Simulation summary

## WCu3O6 (Pa-3)
DFT (r2SCAN) results
rigidity modulus: 58 GPa
modulus of elasticity in tension: 151 GPa